Calculated properties

formula & system & functional & remark & E$_{B}$(Zn 2p3/2) (adsorbate-free surface E$_{vac}$ = 0, calibrated to one experimental line) [eV] \\
\hline
hydroxylated w-ZnO(0001) with a bridging OH coverage of 5.6 nm⁻² & surface Zn atom (bonded to 3 O, and to O of the adsorbate; 1.4 Å below the adsorbate-free surface's top heavy atom) beside the adsorbed product of the step OH* + EtOH → OEt* + H2O, coverage 0.92 per nm² & PBEsol ΔSCF on r2SCAN+rVV10 geometries & the slab has an unscreened polarization field; the slab's own field lowers the top's lines by roughly 0.2 eV against the substrate's; its calibration, in a metal, may not carry over; the product may have lower forms & 1024.31 \\
amorphous InGaZnO$_{4}$ with 6.9 OH groups/nm² & surface Zn atom (bonded to 3 O, and to O of the adsorbate; 0.8 Å below the adsorbate-free surface's top heavy atom) beside the adsorbed product of the step O-Sn(OMe)3* + H2O → O-Sn(OH)(OMe)2* + MeOH (earlier: Sn(OMe)4 monomer binds at O-H and loses OMe as MeOH), coverage 0.86 per nm² & PBEsol ΔSCF on r2SCAN+rVV10 geometries & its lab check passed, but had no case like this; one small patch, and a learned potential made the glass; the surface is metastable, as it has a lower form; its calibration, in a metal, may not carry over; the product may have lower forms & 1026.28 \\